Calculated properties

rhombohedral Ag6O6Se in R-3, biaxially strained by -1% in the (11-20) plane
functional: PET-OMat-S (machine-learned potential)
energy relative to the unstrained cell: 0.678 meV/atom
mean in-plane stress, positive in tension: -0.735 GPa

rhombohedral CrF6Ni in R-3
functional: hybrid DFT (HSE06)
calculated band gap: 2.31 eV